Calculated properties

Crystal, Symmetry, System, Functional, Density of states within about 0.2 eV of the Fermi level [states/eV per atom]
MoRuAl4, "Cmmm, orthorhombic", "(100) surface, 9.0 Å thick", DFT (LDA), 0.875